Calculated properties

r2SCAN predicts that BaCaHf2O6 (Pm) (remark: doubtful: it includes the strain energy of another functional's geometry) has a formation energy of -3.65 eV per atom.
LDA predicts that CdMnO2 (R-3m, no. 166) (at 10 GPa) (remark: doubtful) has a DOS near E_F (about ±0.2 eV) of 0.178 states/eV per atom and a near-E_F spin polarization of 82.54 %.
PBEsol predicts that Hf2ZrGeS8 (R3m, no. 160) has a formation energy of -0.97 eV per atom.
PBEsol gives brookite titanium dioxide (remark: doubtful: it includes the strain energy of another functional's geometry) a ΔE vs. anatase of 7.58 meV/atom.
PBEsol predicts that MgPbSe2 (R3m, no. 160) (remark: doubtful) has an orientationally averaged effective hole mass (harmonic average) of 0.576 m_0.
HSE06@PBE gives Cd4HgS5 (P3m1, no. 156) a calculated minimum vertical band gap of 1.468 eV.
PBEsol gives NiCoF2Cl2 (Cmmm, no. 65) a largest local spin magnetic moment μ_spin of 2.405 μ_B.
LDA gives WReTe4 (P21/m) a DOS near E_F (about ±0.4 eV) of 0.435 states/eV per atom.
PBEsol gives Al8AsP3Sb4 (R3m, no. 160) (at 1.5 GPa) a relative volume change of -2.198 %.
RPBE predicts that In2GaAl3N6 (P31m, no. 157) (+2.4% uniaxial strain along [0001]) has an orientationally averaged effective hole mass (harmonic average) of 0.451 m_0.
PBEsol predicts that layered hexagonal aluminum nitride (P63/mmc, no. 194) has a lowest Γ-point phonon frequency excluding acoustic modes (imaginary reported as negative) of 271.8 cm^-1, a relative permittivity ε_r (electronic contribution, averaged over directions) of 4.666, an orientationally averaged refractive index in the long-wavelength limit of 2.160 and a signed birefringence (n_ε − n_ω) of 0.101. As measured, AlN (P63mc) has an electronic permittivity of 4.6. As measured, AlN (phase not stated) has a refractive index of 2.2 (visible light).
MACE-MPA-0 (machine-learned potential) predicts that SrPbZr2O6 (I-42m, no. 121) has a lowest Γ-point phonon frequency excluding acoustic modes (imaginary reported as negative) of -91.66 cm^-1.